Compound & System & Method & Remark & Result \\
\hline
β-Si3N4 (0001) slab with 6.0 surface NH2 and 6.0 surface NH per square nanometer & etch step (*N)2(*NH)SiF + HF(g) + NH3(g) → (*N)(*NH)SiF2 + *NH + NH3(g) (HF breaking the Si-N back bond (to *N), with NH3 as the proton's relay), 1.50 nm² cell & ωB97M-V//r2SCAN+rVV10 & r2SCAN+rVV10 missed its lab check on barriers; a higher saddle may lie on the way; the saddle covers only a later part of the step; the saddle covers only part of the step & reverse barrier (from the adsorbed products) 0.25 eV \\
α-cristobalite SiO2(101) with 4.9 Q3 silanols (single Si-OH) per nm² & reaction O-SiH2(NEt2)* + H2O + H2O → O-SiH2(OH)* + HNEt2 + H2O (co-reactant's ligand exchange; following O-H* + SiH2(NEt2)2 → O-SiH2(NEt2)* + HNEt2; the grafted Si is bonded to one O of the surface), 1.63 nm² cell & HSE06-D3(BJ)//r2SCAN+rVV10 & r2SCAN+rVV10 missed its lab check on barriers; a higher saddle may lie on the way & reverse barrier (largest rise from a minimum to a saddle) 1.14 eV \\
hydrogen-terminated germanium (111) with one Ge-H bond per top-layer atom & etch step (*Ge)Ge(OH)3 + H2O(g) + NH3(g) → *GeH + Ge(OH)4(g) + NH3(g) (H2O breaking the last Ge-Ge back bond, with NH3 as the proton's relay; once the site has reacted with 2 H2O), 1.25 nm² cell & r2SCAN+rVV10 & this method missed its lab check on barriers; may include the relief of strain in an etched pit & reverse barrier (from the adsorbed products) 0.68 eV \\